Computed values

Sn2GeSiO8 in #6 (+0.5% biaxial strain parallel to (001)) was studied in r2SCAN+rVV10, where its mean electron mass equals 0.23 m_e.
BiAsN2F2 in C2/c (+1.5% shear strain between [001] and [010]) was studied in PBE+D3 (remark: doubtful: the k-points may have missed a band edge, or a crossing of bands), where its mean electron mass equals 0.81 m_e.
Within optB88-vdW, ordered Sn0.2Si0.8C in #156 (uniaxial strain ∥ [1-100]: -1%) is found to have a mean electron mass of 0.37 m_e.
Mg4GeHfO8 in #156 was studied in PBE, where its mean electron mass equals 0.42 m_e.